Computed values

- MgCd₄S₂Se₃ in R3m: r²SCAN conduction-band effective mass 0.14 m0
- Ag2TeI6 in R-3: LDA (remark: doubtful) conduction-band effective mass 0.67 m0
- Mg8SeTe7 in Pmm2: r²SCAN conduction-band effective mass 0.23 m0
- C5H8N4O4 in Cc, at 4 GPa: rVV10 (remark: doubtful: two programs disagree under rVV10) conduction-band effective mass 3.57 m0
- Ba₃As₂S₈ in P3̄m1: LDA conduction-band effective mass 0.38 m0
- C₁₆H₆F₄N₂O₂ in P2₁/c, P = 2 GPa: optPBE-vdW conduction-band effective mass 4.00 m0
- C₂N₂O₆S₂ in C2/c, P = 6 GPa: r2SCAN+rVV10 conduction-band effective mass 2.66 m0
- Ba₂AgSbO₆ in I4/m, +1.2% uniaxial deformation along [001]: HLE17 (remark: doubtful) conduction-band effective mass 2.73 m0